Calculated properties

optB86b-vdW on r2SCAN geometries predicts that a beryllium substitutional in iridium (Fm-3m) (remark: not checked against measurements) has an E_sol(Be) vs. bulk Be of -0.26 eV.

r2SCAN meta-GGA gives tungsten at an interstitial site in diniobium nitride (P-31m) (remark: not checked against measurements) an E_sol(W) vs. bulk W of 6.60 eV.